Calculated properties

## rhombohedral SnAgCl₃ (space group No. 148)
DFT (PBEsol) results
calculated smallest valence-to-conduction band gap at the same k-point: 2.633 eV

## tetragonal Cu₂RhMg₃(1 1 0) (space group No. 123), 4.4 Å thick film
r2SCAN+SOC results
DOS within ~0.2 eV of E_F: 0.535 states/eV per atom

## Cu2GaAlS4 (space group I-42m), Zn substituting for Cu, 6.25% Zn
HSE06 hybrid DFT results
calculated max. energy gap near E_F: 2.023 eV
calculated energy gap between occupied and unoccupied states: 0.000 eV

## TiSe2 (space group R-3m), sheet, 1 layer
r2SCAN meta-GGA results
remark: doubtful: it includes the strain energy of another functional's geometry
enthalpy of formation: -1.3 eV per atom

## orthorhombic CuY₂Mg₂(1 0 0) (space group No. 72), 12.7 Å thick film
BEEF-vdW results
remark: doubtful: it includes the strain energy of another functional's geometry
surface energy γ: 1.2 J m⁻²

## rhombohedral GaTi₂C(112̄0) (space group No. 160), 9.1 Å thick film
DFT (PBEsol) results
DOS within ~0.2 eV of E_F: 0.724 states/eV per atom

## monoclinic ordered YSc₀.₅Al₀.₅N₂(0 1 0) (space group No. 12), 4.9 Å thick film
HSEsol results
calculated E_g: 1.4 eV

## YFe2Ge2 (space group I4/mmm)
v2-sregTM results
net spin moment: 0.3 μ_B/atom

## tetragonal Al₃IrLa(1 0 0) (space group No. 107), 4.3 Å thick film
vdW-DF-C09 results
DOS within ~0.2 eV of E_F: 0.652 states/eV per atom

## hexagonal InPd₂Sr (space group No. 194)
PET-OMat-S (machine-learned potential) results
enthalpy of formation: -0.6 eV per atom

## Mg2Zn3S2Te3 (space group R3m)
r2SCAN meta-GGA results
volume: 26 Å³/atom

## Ni2ZrGe2 (space group I4/mmm), (100) surface, 5.7 Å film
HSE06 hybrid DFT results
remark: doubtful: it includes the strain energy of another functional's geometry
surface energy γ: 2.0 J m⁻²